MACE-MPA-0 (machine-learned potential) run on tetragonal CoHfInRh in #119, Fe_Rh, 1 in every 8 substituted (remark: doubtful) finished: energy of substitution = 1.39 eV
optB86b-vdW run on YV6Sn6 in P6/mmm, Bi substituting for Sn (6-fold site), 1 in 18 (remark: doubtful: it includes the strain energy of another functional's geometry) finished: energy of substitution = 0.77 eV
r²SCAN run on SrMgPdGe2 in I-4m2, Ag substituting for Pd, 1 in 5 finished: energy of substitution = 0.68 eV
HSE run on Ti2VAu in P4/mmm, Cd substituting for Au, 1 in 8 finished: energy of substitution = 1.09 eV
HSE run on monoclinic Ba2GaTe4 in #11, P_Te (site 2 of 3), 1 in every 16 substituted (remark: doubtful: the k-mesh, or the interpolation on it, may be too coarse) finished: energy of substitution = 2.17 eV
GGA-PBEsol run on trigonal MgPb2Se3 in #164, Te_Se (next to 6 Pb), 1 in every 12 substituted finished: energy of substitution = 0.58 eV
SevenNet-0 (machine-learned potential) run on NaTlO2 in P63/mmc, Pb substituting for Na, 1 in 8 finished: energy of substitution = 1.32 eV
PET-OMAD-S+D3(BJ) (machine-learned potential) run on monoclinic Hf2SSe5Sn in #8, P_Se (site 3 of 3), 1 in every 30 substituted finished: energy of substitution = 1.89 eV
PET-OMat-S (machine-learned potential) run on monoclinic ordered In0.4Ga0.4Al0.2N in #8, Si_N (next to 2 Ga and 2 In), 1 in every 25 substituted finished: energy of substitution = 4.32 eV
WC run on tetragonal AuLa2Ni4Sb3 in #115, Ag_Au, 1 in every 4 substituted (remark: doubtful: it includes the strain energy of another functional's geometry) finished: energy of substitution = 0.43 eV
HSE run on orthorhombic ordered Cd0.4Zn0.6S0.4Se0.6 in #44, Ga_Zn (next to 2 S and 2 Se), 1 in every 9 substituted (remark: doubtful: it includes the strain energy of another functional's geometry) finished: energy of substitution = 1.72 eV
LDA run on monoclinic ordered Zr0.5Ti0.5Te2 in #10, Li_Ti, 1 in every 4 substituted (remark: doubtful: it includes the strain energy of another functional's geometry) finished: energy of substitution = 1.48 eV
r2SCAN+rVV10 run on orthorhombic Hg3S4Se2Zn3 in #25, Li_Zn (site 3 of 3), 1 in every 6 substituted finished: energy of substitution = 0.16 eV
rMS-RPBEl run on rhombohedral Fe4Mn3 in #146, Ru_Fe (site 2 of 2), 1 in every 20 substituted (remark: doubtful: it includes the strain energy of another functional's geometry) finished: energy of substitution = 4.69 eV
GGA-PBEsol run on monoclinic Al6HfMgN8 in #12, Ga_Al (site 1 of 3), 1 in every 12 substituted finished: energy of substitution = 2.54 eV
PET-OMAD-S (machine-learned potential) run on chalcopyrite AgInS2, Cu_Ag, 1 in every 8 substituted finished: energy of substitution = -0.20 eV